First-principles data

Mg2 Se1 Te1 (space group R3m), phosphorus in an interstitial position (P_i)
functional: the study of a defect (r²SCAN+rVV10, against HSE06's band edges)
defect formation enthalpy at mid-gap EF under the growth conditions most favourable to the defect: 2.42 eV
interstitial formation energy at mid-gap (elemental reference): 2.42 eV

(331) fluorite-type PtIn2 surface
functional: r²SCAN+rVV10
surface energy per unit area: 1.2 J m-2

(001) Al1 Cu4 Sc1 surface (space group Cmmm)
functional: DFT (r2SCAN)
surface energy per unit area: 1.7 J m-2

In2 S1 Se2 (space group I4_1md), boron in an interstitial position (B_i)
functional: r²SCAN+rVV10
single-atom boron binding energy in the host: -1.87 eV
partial atomic volume of a single added B atom: 1.5 Å³
Δμ_tot of the cell upon incorporation of a single B atom: 1 μB